We ran r2SCAN+rVV10 on In$_2$BiAs (space group P$\bar{4}$m2) and found that its stiffness coefficient c$_{11}$ is 81.2 GPa, its stiffness coefficient c$_{12}$ is 21.7 GPa, its stiffness coefficient c$_{13}$ is 37.7 GPa, its stiffness coefficient c$_{33}$ is 66.4 GPa, its stiffness coefficient c$_{44}$ is 25.4 GPa and its stiffness coefficient c$_{66}$ is 13.5 GPa.

We ran DFT (r2SCAN) on ordered MoAs$_{0.5}$P$_{0.5}$ (space group Imm2) and found that its average Mo Bader charge is 0.76 e, its average As Bader charge is -0.68 e and its average P Bader charge is -0.84 e.

We ran r2SCAN+rVV10 on La$_6$PdCl$_{11}$ (space group C2/m) and found that its nearest-neighbour bond length d(La–Pd) is 2.67 Å and its nearest-neighbour bond length d(La–Cl) is 2.86 Å.

We ran DFT (r2SCAN) on Ni$_9$PdAl$_2$ (space group P4/mmm) and found that its Al quadrupolar coupling constant C$_Q$ (absolute value) is 0.503 MHz and its highest nuclear quadrupole resonance frequency of aluminum is 0.151 MHz.

We ran DFT (r2SCAN) on LaMg6Ag (space group R-3m) and found that its wavelength of the reflectance dip is 420 nm and its R at the reflectance dip is 63 %.

When Rb$_3$La(PO$_4$)$_2$ (space group P$\bar{3}$m1) is calculated with DFT (r2SCAN), the m* of holes parallel to the (001) plane is 8.7 m0.

We ran DFT (r2SCAN) on Pt4Ag (space group R-3m) and found that its average imaginary part of the interband relative permittivity (800–2500 nm) is 54.

We ran DFT (r2SCAN) on Pd$_4$Pt$_5$Ga$_4$ (space group I4/m) and found that its Ga quadrupolar coupling constant C$_Q$ (absolute value) is 15.3 MHz and its highest nuclear quadrupole resonance frequency of gallium is 7.79 MHz.

We ran DFT (r2SCAN) on Sr$_3$Pd$_2$Ag$_3$ (space group Cmcm) and found that its plasma frequency ω$_p$ is 3.14 eV, its root-mean-square Fermi velocity is 5.23 ×10⁵ m/s, its product of electrical resistivity ρ and carrier mean free path λ is 28.3 ×10⁻¹⁶ Ω m², its ω$_p$,min is 2.78 eV, its largest principal plasma frequency is 3.59 eV and its ρλ product along the best axis is 25.3 ×10⁻¹⁶ Ω m².

When VPd$_8$Cu$_2$ (space group C2/m) is calculated with DFT (r2SCAN), the net spin moment is 0.09 Bohr magnetons per atom.

When Sc$_2$Se$_2$S (space group Immm) is calculated with DFT (r2SCAN), the incompressibility is 56 GPa.

We ran r2SCAN+rVV10 on HgGeBr$_2$ (space group R3m) and found that its nearest-neighbour bond length d(Ge–Br) is 2.80 Å and its nearest-neighbour bond length d(Hg–Br) is 3.73 Å.

We ran DFT (r2SCAN) on AuAs$_2$ (space group C2/c) (remark: metallic, and in good metals electrons carry most of the heat) and found that its bulk modulus divided by modulus of rigidity is 3.11, its speed of longitudinal sound waves is 3.38 km s⁻¹, its transverse speed of sound is 1.61 km s⁻¹, its average elastic wave velocity v$_m$ is 1.81 km s⁻¹, its Debye temperature is 192 K and its minimum lattice thermal conductivity κ$_{min}$ is 0.47 W m-1 K-1.

We ran r2SCAN+rVV10 on Rb$_5$KTe$_3$ (space group C2/c) and found that its average Rb Bader charge is 0.76 e, its average K Bader charge is 0.79 e and its average Te Bader charge is -1.52 e.

When SrCu$_2$P$_2$ (space group P4/nmm) is calculated with DFT (r2SCAN), the computed band gap E$_g$ is 0.00 eV.

We ran r2SCAN + SOC on Tl$_3$Y$_2$BiSe$_6$ (space group C2/m) and found that its SOC-induced valence-band spin splitting is 0.00 meV, its spin-splitting coefficient α$_{VB}$ is 0.00 eV Å, its conduction band spin-splitting energy is 0.00 meV and its SOC-induced spin-splitting parameter α (conduction band) is 0.00 eV Å.